Computed values

ScThS3 in Cmcm | r2SCAN+rVV10 | net spin moment: 0.0 μB/atom
LiHF2 (lithium hydrogen difluoride) in I-4m2 | r2SCAN meta-GGA | calculated direct gap E_g^dir: 8.60 eV